Calculated properties

a trigonal silver subfluoride (10-10)/tetragonal tin(IV) fluoride (001) junction was studied in r²SCAN+rVV10, where its shortest film–substrate distance equals 2.34 angstrom and its interface dipole (ID) equals -1.93 eV.
Mg0.125Zn0.875O/Cd0.1875Zn0.8125O on Cd0.25Zn0.75O(0001) was studied in HSE06 + spin-orbit coupling (remark: this method failed a lab check: barrier for holes), where its valence band offset ΔEv (positive if lower in Cd0.1875Zn0.8125O) equals -0.230 eV.
Al1 O1 Sc2 in No. 194 was studied in r2SCAN, where its crystal density equals 3.53 g/cm3, its ΔE vs. competing phases equals 105 meV/atom, its cohesive energy per atom equals 5.39 eV atom⁻¹ and its total DOS at the Fermi energy equals 0.38 per eV per atom.
zinc oxide/Cd0.125Zn0.875O grown on ZnO(10−10) was studied in HSE06 + spin-orbit coupling (remark: this method failed a lab check: barrier for holes), where its valence band offset ΔEv (positive if lower in Cd0.125Zn0.875O) equals -0.0482 eV.
Within r²SCAN+rVV10, a t-HfO2 (001)/tetragonal barium titanate (100) junction is found to have a separation work of 1.60 J/m2, a shortest film–substrate distance of 1.92 angstrom and an interface dipole (ID) of 0.717 eV.
Within r²SCAN+rVV10, a cubic iron (100)/cubic zinc telluride (100) junction, coincidence cell 2 is found to have a shortest film–substrate distance of 2.46 angstrom and an interface dipole (ID) of -0.717 eV.
Within r²SCAN+rVV10, an orthorhombic potassium sulfate (100)/monoclinic nickel phosphorus trisulfide (001) junction is found to have a separation work of 0.222 J/m2, a shortest film–substrate distance of 3.15 angstrom and an interface dipole (ID) of -0.399 eV.
a film of titanium (0001) on cubic perovskite-structured potassium magnesium fluoride (110) was studied in r²SCAN+rVV10, where its interfacial separation equals 1.52 angstrom.
a hexagonal titanium (0001)/orthorhombic lanthanum indate (110) junction was studied in r²SCAN+rVV10 (remark: this method failed a lab check: work of separation), where its separation work equals 3.73 J/m2.
Within r²SCAN+rVV10, P63/mmc GaS(0001) on Immm LiC(011) is found to have a separation work of 0.215 J/m2, a shortest film–substrate distance of 2.84 angstrom and an interface dipole (ID) of -0.0609 eV.
a face-centered cubic lead (100)/cubic zinc sulfide (100) junction was studied in r²SCAN+rVV10 (remark: this method failed a lab check: work of separation), where its separation work equals 0.532 J/m2.
Within r²SCAN+rVV10 with HSE06 band edges, P42/mnm MgF2(100) on Cmc21 Ge2ON2(110) is found to have a valence band offset ΔEv (positive if lower in Ge2ON2) of -4.03 eV and a conduction band offset ΔEc (positive if lower in Ge2ON2) of 1.14 eV.